DFT results

According to GW (G₀W₀@r2SCAN), BeZnSe2 (space group Pna21) has a calculated largest energy gap near the Fermi level of 3.916 eV and a calculated E$_{LUMO}$ − E$_{HOMO}$ of 3.916 eV. According to HSE06 hybrid DFT, Sn$_{3}$Ge$_{3}$Si$_{4}$ (space group #8) has a calculated largest energy gap near the Fermi level of 0.593 eV and a calculated E$_{LUMO}$ − E$_{HOMO}$ of 0.593 eV.